Simulation summary

gas-phase dissociative electron attachment e⁻ + Co(acac)(C4H6) → Co(acac)⁻ + 1,3-C4H6, acac: acetylacetonato, ligand: butadiene / ωB97M-V//ωB97X-D3(BJ) (remark: not checked against measurements; spin-contaminated) / thermochemical reaction threshold ΔE(0 K) 1.57 eV
amorphous Al2O3 film with TaN(001) top and bottom electrodes and 4.8 × 10¹⁴ cm⁻² of extra oxygen, O atom (bonded to 3 Al at 1.79 to 1.97 Å; 2.6 Å from the defect's centre; 3.8 Å into the amorphous Al2O3 from the electrode's outer plane) at F on O's site (2.1 Å into the amorphous Al2O3 from the electrode's outer plane) in a stack / LAK ΔSCF on r2SCAN geometries (remark: atoms' shifts narrowly missed their lab check; one small model of the interface; the stack has a lower, rebuilt form; the oxide's binding energies are probably too high) / Fermi-level-referenced O 1s binding energy (calibrated with one measured line) 532.06 eV
luzonite-type Ga3AlAs4, oxygen substitutional on arsenic, chemically ordered alloy, elemental reservoirs (Δμi = 0 for all species) / rev-vdW-DF2 with HSE06 band edges (remark: not checked against measurements) / energy of defect formation with the Fermi level at the gap centre -1.20 eV / q minimizing the formation energy E_f(q) at EF = Eg/2 above the VBM 1 e
pristine (110) facet of Ta, ordered monolayer of the sulfonic acid C10H5F17O3S (R-SO3H → RSO3* + ½ H2, R = 1H,1H,2H,2H-perfluorodecyl), 3.26 molecules/nm², 1 per cell / rev-vdW-DF2 / number of gauche defects in the chains 0 per cell / mean number of adsorbate–substrate bonds 3 per molecule / mean bonding distance between oxygen in the molecule and tantalum in the surface 2.25 Å
β-Si3N4(0001) with 6.0 NH2 and 6.0 NH per nm², band of the rock of CH3 bonded to N (mixed with the rock of CH3 bonded to C; the higher in wavenumber of 2 such; 2 modes per cell) at the reacting site before the step N-Hf(NH2)(NEtMe)2* + NH3 → N-Hf(NH2)2(NEtMe)* + HNEtMe (earlier: Hf(NEtMe)4 binds at N-H and loses NEtMe as HNEtMe, then NH3 replaces the grafted group's NEtMe with NH2, releasing HNEtMe), 1.5 nm² cell / GGA-PBEsol (remark: not checked against measurements) / infrared intensity per cell for polarization perpendicular to the surface 11 km/mol
GaAs (gallium monoarsenide), gallium-magnesium pair (Ga_As–Mg_Ga), charge -1, atom: Ga with 3 Ga at 2.38 Å and 1 Mg at 2.93 Å, part of the defect / r²SCAN / net Bader charge on Ga in the ground state -0.12 e / change in Ga Bader charge relative to the perfect crystal -0.79 e
reaction Co(iPr-dad)2* → Co(CH3CH(CH3)NCHCNCH(CH3)CH3)(iPr-dad)* + H* on Co/Si-terminated CoSi(100) precovered with 14.1 Si per nm², 1.56 nm² cell, iPr-dad: 1,4-diisopropyl-1,4-diazabutadiene / rev-vdW-DF2 (remark: the surface itself rearranges) / carbon-hydrogen distance in the activated complex (bond being broken) 1.61 Å / imaginary frequency of the transition state (magnitude, rigid slab) 709 cm^-1 / net Bader charge on the adsorbate in the activated complex -0.71 e / ZPE difference between transition state and initial state -0.16 eV
amorphous In-Ga mixed oxide with a molar In-to-Ga ratio of 1:2, Ga atom (bonded to 5 O at 1.89 to 2.05 Å), undefected host, quenched structure no. 5 / r²SCAN (remark: such values missed their lab check; a learned potential made the glass; the sign means little, as η is near 1) / C_Q(⁷¹Ga) -18.8 MHz / quadrupolar asymmetry parameter ηQ 0.99
Al2SbAs (P-4m2, no. 115), phosphorus substitutional on antimony, ordered alloy, at the chemical-potential limit that minimizes the defect formation energy, μ_P = -1.46 eV and μ_Sb = -0.48 eV referenced to the elements / r2SCAN+rVV10 with HSE06 band edges (remark: not checked against measurements) / energy of formation for net charge 0 with the electron chemical potential at the VBM 0.07 eV / energy of defect formation with the Fermi level at the gap centre 0.07 eV
amorphous phase of In-Ga-Zn-O with 1:4:1 cation stoichiometry, Ga atom (with a share of the trapped electrons; neighbours O at 1.86, 1.94 and 2.00 Å; nearest metal Ga at 2.49 Å; 2.25 Å from the defect) at an O vacancy (charge 0; the missing O was bonded to 3 Ga; nearest metals Ga at 2.2 Å, Ga at 2.3 Å, Ga at 2.3 Å, Zn at 2.8 Å and Ga at 3.1 Å) / r2SCAN ΔSCF (remark: not checked against measurements; a learned potential made the glass; includes a lasting rearrangement of the glass) / Ga 2p core-level binding energy shift relative to the Ga average in the defect-free film -0.38 eV
gaseous TaCl3(NMe2), name: trichloro(dimethylamido)tantalum / binary-encounter-Bethe (BEB) theory on G0W0 levels//ωB97X-D3(BJ) (remark: not checked against measurements) / total electron-impact ionization cross section Q_ion(8 eV) 0.158 Å² / total electron-impact ionization cross section Q_ion(10 eV) 0.463 Å² / total electron-impact ionization cross section Q_ion(12 eV) 1.03 Å² / total electron-impact ionization cross section Q_ion(15 eV) 3.97 Å² / total electron-impact ionization cross section Q_ion(20 eV) 9.55 Å² / total electron-impact ionization cross section Q_ion(30 eV) 17.0 Å²
reaction MoCp(NO)* → Mo(NO)* + (Cp)* on Mo(111) / optB88-vdW//rev-vdW-DF2 (remark: the same calculation in rev-vdW-DF2 missed its lab check) / forward barrier Ea,fwd, referenced to the adsorbed reactant 0.59 eV
monoclinic zirconium(IV) oxide (P21/c, no. 14), vanadium substitutional on zirconium, charge +2, spin 1/2, about C1 symmetry, nucleus: O with 3 Zr at 2.05 to 2.16 Å, 2.61 Å from the atom with the most spin / r2SCAN on HSE06 geometries (remark: a lower, rearranged state exists; in a test radical the isotropic part was over 25% off the all-electron value) / a_iso(¹⁷O) -17.0 MHz / ¹⁷O anisotropic HFCC A_aniso (A∥ = A_iso + 2A_aniso) -16.9 MHz
amorphous In-Zn mixed oxide with a molar In-to-Zn ratio of 2:1, Zn atom (bonded to 4 O; to 5 O without the defect; 2.38 Å from the defect) at an O vacancy (charge +2; the missing O was bonded to 3 In and 1 Zn; nearest metals In at 2.3 Å, Zn at 2.4 Å, In at 2.7 Å, In at 2.8 Å and In at 3.0 Å) / r²SCAN (remark: not checked against measurements; a learned potential made the glass; includes a lasting rearrangement of the glass; without the cell's charged background, about 0.2 eV higher per unit of positive charge; with the core hole its sign may differ) / initial-state Zn 1s core-level binding energy shift relative to the Zn average in the defect-free film 0.48 eV / Zn 1s BE shift (initial state only, same atom, defective minus pristine) 0.53 eV
CO* on Ir(100), in-plane cell area 1.19 nm² / optB88-vdW//rev-vdW-DF2 / E_ads per adsorbate at 13.4 nm⁻² (average, negative = bound) -1.88 eV
Al7BN8 (Cm), Li on Al's site, an ordered alloy, on the 4b site with 4 N neighbours at a mean 1.90 Å, in the growth that favours it most, with chemical potentials relative to the elements of -0.66 eV for Li and -2.23 eV for Al / r2SCAN with HSE06 band edges (remark: the host itself is unstable; the chemical potentials are unsure; not checked against measurements) / energy of formation for net charge +1 with the electron chemical potential at the VBM 1.44 eV
wurtzite GaN (P63mc), Sn on Ga's site next to interstitial N, in its lowest form at each charge / r²SCAN (remark: the pair may not be bound; not checked against measurements) / relaxation volume ΔV_rel of the +2 charge state, Fermi energy at the valence band edge 20.8 Å^3 / trace of the relaxation volume tensor for q = +2, EF at the CBM 32.2 Å^3 / rate of change of the formation energy with equibiaxial tensile strain in (001), charge +2, Fermi level at the top of the valence band -504 meV/% / rate of change of the formation energy with uniaxial-stress tensile strain along [100], q = +2, Fermi energy at the valence band edge, lowest value over orientations -195 meV/% / max ∂E_form/∂ε for [100] uniaxial stress, tension positive, maximum taken over orientations, charge state q = +2, εF = VBM -120 meV/%
Ni3Al (trinickel aluminide) (Pm-3m, no. 221), migration of the iodine interstitial, at the energy minimum I displaces one Al atom and sits on its lattice site / r2SCAN + harmonic transition-state theory (remark: not checked against measurements; run without spin, though r2SCAN would give the crystal moments; the lowest interstitial has a host atom off its site, which may take a high barrier to reach; in the undisturbed crystal it would dissolve less, bind to vacancies much more strongly and perhaps move faster; the small cell strains the interstitial, raising its energy; the small cell strains the saddle, raising its energy; one saddle of the network is mostly a move of host atoms, with an assumed prefactor; most of the impurity would be trapped at vacancies, so a measured diffusivity would be lower; reaching this path from the most stable site may cost more) / log10 diffusivity (m²/s, T = 100 °C) -25.9 / log10 diffusivity (m²/s, T = 400 °C) -18.0 / log10 diffusivity (m²/s, T = 800 °C) -14.5 / diffusion activation energy Q (from the slope of the Arrhenius plot at 400 °C) 1.29 eV / common logarithm of the diffusion frequency factor D₀ in m²/s at 400 °C -8.3
bare Rh(111), band of the up-and-down vibration of H bonded to three Rh (one mode per cell) at the reacting site before the step C5H5* + H* → CpH (earlier: CpH dissociates at a bond to H), 1.0 nm² cell / r2SCAN+rVV10 (remark: such values missed their lab check in r2SCAN+rVV10) / harmonic frequency 1116 cm^-1 / harmonic frequency ω of the deuterated analog (D for H) 789 cm^-1
SiO2(0001) (α-quartz, 9.7 geminal SiOH/nm²), etch step (*O)2SiF2 + ClF3(g) → (*O)SiF3 + *OClF2 (ClF3 breaking the Si-O back bond), simulation cell of 1.44 nm² / r2SCAN+rVV10 / highest occupied level of the slab relative to the vacuum level before reaction -8.17 eV / pre-reaction lowest unoccupied energy level of the slab with respect to vacuum -1.95 eV / change in outward dipole moment per cell from the initial surface to the adsorbed products -0.23 e Å
insertion TaCl5(g) + GeH2(g) → Ta(GeH2Cl)Cl4(g) / r2SCAN-D4//ωB97X-D3(BJ) (remark: the same calculation in ωB97M-V missed its lab check on transition metals' reaction enthalpies; the bond is only partly broken in the product) / enthalpy change of the reaction at 298 K -151.6 kJ/mol
Ga3AlP4 (P-43m, no. 215), copper substitutional on gallium, ordered alloy, at the chemical-potential limit that minimizes the defect formation energy, μ_Cu = -0.08 eV and μ_Ga = -0.84 eV referenced to the elements / r2SCAN with HSE06 band edges (remark: the defect may not keep this charge in a larger cell; not checked against measurements) / energy of formation for net charge +1 with the electron chemical potential at the VBM 2.01 eV
amorphous phase of In-Ga-Zn-O with 1:3:6 cation stoichiometry, Ga atom (neighbours O at 1.83, 1.88 and 1.94 Å; H at 1.57 Å; nearest metal Zn at 3.04 Å; 1.57 Å from the defect) at an O vacancy with one H 4.2 Å away (charge -1; as H on metal; the missing O was bonded to 1 Ga and 3 Zn; the metals nearest to the vacant site are Zn at 1.4 Å, Zn at 1.4 Å, Zn at 1.6 Å, Zn at 3.4 Å and Zn at 3.4 Å) / r²SCAN (remark: such values missed their lab check; a learned potential made the glass; metals trap two of the electrons, and in HSE06 such forms are almost never as stable as charge +1) / C_Q(⁷¹Ga) 23.9 MHz / quadrupolar asymmetry parameter ηQ 0.64
Ge (germanium), aluminum-sulfur pair (Al_Ge–S_Ge), at the measured lattice, charge 0, spin 1/2, about C3v symmetry, nucleus: Ge with 4 Ge at 2.45 Å, 3.92 Å from the atom with the most spin, mean of 6 alike / DD-PBE0 on HSE06 geometries (remark: the cell is far too small for this state; sensitive to the k-mesh; rough, as it's sensitive to the k-mesh; the isotropic part lacks core polarization) / isotropic component of the germanium-73 hyperfine tensor -18.4 MHz / ⁷³Ge dipolar hyperfine constant T (A∥ = a_iso + 2T) -0.45 MHz
hydroxylated monoclinic HfO2(001), with 7.6 bridging OH per nm², O atom (bonded to Mo, and to Hf of the surface) of intact adsorbed MoO2Cl2, coverage 0.95 per nm² / r2SCAN+rVV10 / oxygen–molybdenum bond length 1.75 Å / O–Hf bond length to the surface 2.29 Å / vertical position with respect to the top non-H surface atom prior to adsorption 1.1 Å
single F atom inserted into amorphous Ru72B28, averaged over supercells, no ZPE correction / RPBE on rescaled r2SCAN geometries (remark: not checked against measurements; a most stable site has a host atom moved to another place, and a lower one may have been missed; a site's energy may be too low, if the glass itself settled; a learned potential made the glass) / lowest site solution energy per atom referenced to gaseous F2 -0.25 eV
C-doped InSb (F-43m, 9.0×10²⁰ cm⁻³, 6.25% of Sb sites substituted), ordered neutral dopants, r2SCAN+rVV10 lattice parameters of the pristine host, spin-orbit coupling neglected / LAK on r2SCAN geometries (remark: the same calculation in HSE06 missed its lab check; the doped cell's gap is inverted) / blue shift of the absorption edge 0.189 eV
an Al dangling bond (backed by three N) with added F near the interface of Si3N4 on the polar faces of Al0.25Ga0.75N, 0.7 Å into the Al0.25Ga0.75N from interface 1, the metal face, (0001), of Al0.25Ga0.75N against Si3N4 / r²SCAN (remark: one site in one model; shallow levels aren't counted; a lower structure may be missing) / equilibrium defect charge state across the full band gap of Al0.25Ga0.75N 0.00 e
C (Fd-3m), Ge on C's site at the 90° Shockley partial, Burgers vector 1/6⟨112⟩, line along ⟨110⟩, glide plane (111), core structure: glide set, with the double-period reconstruction, one defect per 10.1 Å of line / r²SCAN (remark: this method missed its lab check in Si) / binding energy to the dislocation in charge state 0 (positive = attractive) 3.18 eV
regular Si-O bond near the SiO2/Si(001) interface, 0.7 Å into the amorphous SiO2 from interface 1, total charge 0, reaction: among the atoms of Si-O + HF, a step that breaks F-H and forms Si-F and O-H / RPBE (remark: one path at one site in one model; a more direct path may be much lower; the reactants have a lower arrangement; not checked against measurements) / forward activation energy 0.86 eV
Ge segregant at the Ti-terminated Ir(111)/TiN(111) coincidence interface, one solute atom per 1.02 nm², with TiN strained 0.8% and 0.8% to fit a 16:13 surface-cell match at 13.9° rotation / r²SCAN (remark: this method missed its lab check; an idealized interface, with no sites tried inside the TiN; the conductor would break within itself first) / Rice-Wang embrittlement energy per solute atom, signed negative for embrittlers and positive for cohesion enhancers, solute ending up on the TiN fracture surface -1.03 eV / ΔW_sep/A, solute on the TiN fracture surface -0.16 J m-2
conversion of adsorbed RuCl2(CO)3 and adsorbed boron into adsorbed RuCl(CO)3 and adsorbed BCl on Ru(0001) / harmonic transition-state theory on r2SCAN+rVV10//rev-vdW-DF2 (remark: the same calculation in rev-vdW-DF2 missed its lab check on barriers; a ligand is bound by another atom than usual) / common logarithm of the rate constant of the back reaction in s⁻¹ per site, at 300 °C and unit coverages 2.3